DFT results

Formula & Symmetry & System & Functional & Remark & Result \\
\hline
w-AlN & - & complex of an oxygen-on-nitrogen substitution and a magnesium-on-aluminum substitution, charge 0, atom: N with 3 Al at 1.84 to 1.85 Å and 1 Mg at 2.00 Å, 2.0 Å from the defect & r2SCAN ΔSCF & such values missed their lab check & core-level N 1s binding-energy shift (relative to the perfect crystal) -0.68 eV; initial-state part of the N 1s shift (relative to the perfect crystal) -0.68 eV; final-state (screening) part of the N 1s shift (relative to the perfect crystal) 0.00 eV \\
the gas-phase dissociative electron attachment e⁻ + RhCp(SMe2) → Rh(SMe2) + Cp⁻ & - & - & PBE0-D3(BJ)//ωB97X-D3(BJ) & not checked against measurements; a ground state's spin is unsure & thermochemical threshold energy at 0 K 1.41 eV \\
SiO2 on relaxed Si0.5Ge0.5(001) & - & Si atom (bonded to 2 O at 1.62 to 1.64 Å and 2 Si at 2.33 to 2.37 Å; 0.2 Å into the amorphous SiO2 from the interface) in a stack & r2SCAN ΔSCF on HSE06 geometries & atoms' shifts narrowly missed their lab check; one small model of the interface; the alloy is an ordered stand-in; the frozen core made Si's shifts 12% too large in test molecules; includes this model's interface dipole & core-level Si 2p binding-energy shift (relative to the mean line inside the Si0.5Ge0.5) 1.57 eV \\
methylated amorphous SiO$_{2}$ with 2.8 × 10¹⁴ Si-CH$_{3}$/cm² and 1.4 × 10¹⁴ OH/cm² (SiOCH model) & - & reaction [C3H8Si]H* + RuO4 → [C3H8Si]ORuO2(OH)* at a full inhibitor layer of (dimethylamino)trimethylsilane (bound by SiMe3(NMe2) + H* → SiC3H9* + C2H7N; 0.7 per nm²), 1.45 nm² periodic slab, gas held at 10 Pa & transition-state theory on r2SCAN+rVV10 & not checked against measurements; an unconfirmed saddle; one patch of a glass that a learned potential made; the product can fall back, so it assumes a further step that takes 1 s; the slab may have a lower form; with estimated vibrations & log10 of the net rate per site in s⁻¹, ignoring competing reactions (150 °C) -8.3; log10 of the net rate per site in s⁻¹, ignoring competing reactions (250 °C) -6.7; log10 of the net rate per site in s⁻¹, ignoring competing reactions (350 °C) -6.7 \\
hcp Ru & #194 & cadmium at a substitutional site & RPBE & the same calculation in PBEsol missed its lab check & lowest principal value of the elastic dipole (positive if it expands the crystal) 8.9 eV; middle principal value of the elastic dipole (positive if it expands the crystal) 8.9 eV; highest principal value of the elastic dipole (positive if it expands the crystal) 13.1 eV \\
amorphous In-Ga-Zn oxide (In:Ga:Zn = 2:1:2) & - & Zn atom (bonded to 4 O; 3.21 Å from the defect) at interstitial H (charge -1; as H on metal; nearest metals In at 1.9 Å, In at 2.0 Å, Zn at 3.1 Å, Zn at 3.2 Å and In at 3.3 Å) & HSE06 on r2SCAN geometries & such values missed their lab check; a learned potential made the glass; the structure isn't a minimum in HSE06; usually not the lowest form at this charge & quadrupole coupling C_Q of ⁶⁷Zn 27.1 MHz \\
diamond cubic Si & #227 & hafnium interstitial, charge +1, spin 3/2, about Td symmetry, nucleus: Si with 4 Si at 2.35 to 2.36 Å, 6.1 Å from the atom with the most spin, mean of 24 alike & hybrid DFT (HSE06) & the isotropic part lacks core polarization & isotropic ²⁹Si hyperfine coupling a -2.61 MHz; axial ²⁹Si hyperfine coupling b (A∥ = a + 2b) -0.28 MHz \\
Mg-substituted wurtzite ZnO (50% cation-site substitution) & - & (0001) film, biaxial strain ε = -3%, one Zn$_{24}$Mg$_{24}$O$_{48}$ quasirandom cell, no domain walls & DFT (LDA) & not checked against measurements & elastic constant C11 222 GPa; elastic constant C12 137 GPa; elastic constant C13 118 GPa; elastic constant C33 262 GPa; elastic constant C44 35 GPa \\